Calculated properties

Formula	Space group	Case	Method	Remark	Result
CsBi2F7	-	(100) film, about 7 Å thick (on the ordered crystal's own axes), with Br for the outermost F	MS1	-	CBM depth below vacuum 3.72 eV
Y₃FeAg intermetallic	P2₁/m	(010)-oriented surface, 3.8 Å slab	SG4	-	D(E) averaged from about 0.2 eV below to about 0.2 eV above EF 0.855 states/eV per atom
CoPTe	Pbca	-	SevenNet-0 (machine-learned potential)	-	compression modulus 94 GPa
hafnium tin platinum sulfide HfSn₂Pt₂S₁₀	P3m1	Sn-site Ga (Ga_Sn) (site 1 of 2), 1 of 6 replaced	optB88-vdW	doubtful: it includes the strain energy of another functional's geometry	substitutional energy 0.02 eV
SeSr₆Te₅	C2/m	-	DFT-PBEsol	doubtful	electron effective mass 0.34 m_0
lanthanum silver fluoride La₂AgF₈	C2/m	(010)-oriented surface, 11.3 Å slab	r2SCAN+SOC	-	work function φ 6.27 eV
ReS₂Se₆W₃	Pm	neutral missing W atom (v_W) (site 1 of 3), relative to the pure elements, supercell of 24 atoms	DFT-HSE06	doubtful: it includes the strain energy of another functional's geometry	energy of formation 5.60 eV
Cs4CdZnPb2	C2/m	Al substituting for Zn, 1 in 4	DFT-r2SCAN	-	calculated maximum bandgap in the neighbourhood of the Fermi energy 0.408 eV; calculated highest occupied to lowest unoccupied eigenvalue gap 0.000 eV
F₂Mn₂OSe₂Sr₂	I4/mmm	Se-site P (P_Se), 1 of 8 replaced	DFT-r2SCAN	doubtful	total spin moment ms of the cell 0.014 Bohr magnetons; largest local spin magnetic moment μ_spin 4.065 Bohr magnetons
O₄STe	Ima2	-	DFT-HSE06	-	lattice parameter along the a axis 6.547 Å; b-axis lattice constant 12.36 Å; lattice parameter c 4.526 Å; theoretical density 4.056 g/cm3; nearest-neighbor distance averaged over all atoms 1.645 Å; smallest interatomic separation 1.512 Å
Hf₅NbRh₄ intermetallic	P4/mmm	(110)-oriented surface, 4.7 Å slab	vdW-DF2	doubtful: it includes the strain energy of another functional's geometry	surface energy per unit area 1.38 J/m^2
Pt₂Ag₃ intermetallic	-	film, in (110) orientation,, ~9 Å slab cut parallel to {210} of the cubic parent structure, with Au occupying the outermost Ag sites	N12	-	work function φ 4.73 eV
LuMg₃N₃O₃Sc₂	C2/m	-	SevenNet-l3i5 (machine-learned potential)	-	compression modulus 165 GPa
yttrium aluminum oxide YAl₃O₆	C2/c	(001)-oriented surface, 10.2 Å slab	DFT-HSE06	-	surface energy per unit area 1.45 J/m^2
N₈SiSn₅	R-3m	-	DFT-PBEsol	-	heat of formation -0.05 eV atom⁻¹
potassium copper vanadium sulfide K₂CuVS₄	Fddd	S-site As (As_S), 1 of 16 replaced	DFT (LDA)	doubtful	calculated maximum bandgap in the neighbourhood of the Fermi energy 0.704 eV